RPBE predicts that the coincidence interface of Cu(111) with O-terminated α-Al2O3(0001) (domain-matched at 13:4 surface unit cells, 13.9° twist, Al2O3 carrying strains of -4.2% and -4.2%) (remark: not checked against measurements; an idealized interface; the partner is strained, as a thick film wouldn't be; the bare oxygen-rich face may have a lower form; its electronic or magnetic state is unsure) has a work of cleavage in Cu, interfacial layer retained at the interface of 2.32 J/m2.
GGA-PBEsol predicts that the coincidence interface of Cu(111) with Al-terminated wurtzite AlN(0001) (matched at 13:9 surface cells, rotated by 13.9°, AlN strained by -2.2% and -2.2%) (remark: not checked against measurements; an idealized interface) has a work of cleavage in Cu, interfacial layer retained at the interface of 2.93 J/m2.